First-principles data

HSE06 gives hexagonal sodium fluoride (space group P6₃/mmc) a magnetic moment of 0.00 μB/atom.